We ran r2SCAN with HSE06 band edges on Li on the Sr site in Al4Y2Sr6O15 (space group C2, no. 5) (2a position (0, 0, 0), optimal growth conditions for forming this defect) (remark: further charges may be stable) and found that its energy of formation for net charge -1 with the electron chemical potential at the VBM is 3.15 eV.
We ran r2SCAN with HSE06 band edges on an Al self-interstitial in Al4BaO7 (space group Pmn21, no. 31) (under the most favorable growth conditions for the defect) (remark: further charges may be stable) and found that its energy of formation for net charge +3 with the electron chemical potential at the VBM is -8.98 eV, its energy of formation for net charge +2 with the electron chemical potential at the VBM is -6.21 eV, its energy of formation for net charge +1 with the electron chemical potential at the VBM is -1.89 eV and its energy of formation for net charge 0 with the electron chemical potential at the VBM is 4.12 eV.